Simulation summary

Cu2AlGaS4 in I-4 was studied in r²SCAN, where its volume equals 18.5 Å³ per atom. Within r²SCAN, Zr3Mg in Fmmm is found to have a volume of 22.5 Å³ per atom.